First-principles data

La2Pt3AuSi4 [#115] was studied in r2SCAN, where its E_form equals -1.08 eV per atom.

Ni2Pd3O8 [#12] was studied in r2SCAN+U, where its E_form equals -0.75 eV per atom.

La3Co2Ge3 [#63] was studied in r2SCAN, where its E_form equals -0.61 eV per atom.

Within r2SCAN+rVV10, Fr2NaGdBr6 [Fm-3m] is found to have an E_form of -2.07 eV per atom.

Cs4ThMo4O16 [#13] was studied in r2SCAN, where its E_form equals -2.50 eV per atom.

CaYMgZn [#216] was studied in r2SCAN, where its E_form equals -0.14 eV per atom.

Within r2SCAN, HoAuO3 [#11] is found to have an E_form of -2.11 eV per atom.

Sn4Sb2AsSe [#42] was studied in r2SCAN+rVV10, where its E_form equals -0.12 eV per atom.

Within r2SCAN+rVV10, Tl2Hg2UI6 [#12] is found to have an E_form of -0.68 eV per atom.

Within r2SCAN, Na3LiPt2O6 [#12] is found to have an E_form of -1.40 eV per atom.

Within r2SCAN, MnPt8Ga2 [#12] is found to have an E_form of -0.43 eV per atom.

Ca3Cu2Zn2Si4 [#71] was studied in r2SCAN, where its E_form equals -0.44 eV per atom.

SrAg4P2 [#166] was studied in r2SCAN, where its E_form equals -0.34 eV per atom.

KNaTcBr6 [#163] was studied in r2SCAN+rVV10, where its E_form equals -1.15 eV per atom.

BaCaPd2As2 [#164] was studied in r2SCAN, where its E_form equals -1.06 eV per atom.

TaMoPt6 [Pmm2] was studied in r2SCAN, where its E_form equals -0.54 eV per atom.

Within r2SCAN, Yb2CdPb [#225] is found to have an E_form of -0.58 eV per atom.

C6H4BO2Br [#15] was studied in r2SCAN+rVV10, where its E_form equals -0.43 eV per atom.

Within r2SCAN+rVV10, BaGa2Te2Se2 [#66] is found to have an E_form of -1.08 eV per atom.

Within r2SCAN+U, Fr2K4Fe2O5 [#12] is found to have an E_form of -1.47 eV per atom.

Within r2SCAN, Ca2MnAlS5 [#36] is found to have an E_form of -1.64 eV per atom.

Within r2SCAN, Ta3V3C [#227] is found to have an E_form of -0.35 eV per atom.

Within r2SCAN+rVV10, C10H10CdCl2N2 [#14] is found to have an E_form of -0.19 eV per atom.

Hf4PtAl [I422] was studied in r2SCAN, where its E_form equals -0.55 eV per atom.